Simulation summary

| Compound | Symmetry | Functional | Remark | Extinction coefficient at 589 nm | Extinction coefficient at 193 nm |
|---|---|---|---|---|---|
| Fe2 Si1 | P-62m | DFT (PBEsol) | doubtful: two programs disagree under PBEsol | 3.534 | 2.134 |